Computed values

Calculations on an O vacancy with added 2 H near the interface of amorphous Hf0.5Zr0.5O2 on amorphous SiO2 (1.2 Å into the amorphous Hf0.5Zr0.5O2 from interface 1) with r2SCAN (remark: one site in one model; one charge is only metastable; the passivant doesn't stay bonded at the defect; its depth differs with its charge; the same calculation in HSE06 missed its lab check) yield an E(+3/+2) − E_V, with E_V of amorphous Hf0.5Zr0.5O2 of -0.02 eV.